{"compound": "RaS2", "space_group": "C2/c", "method": "DFT-PBEsol", "static dielectric constant": 10.0}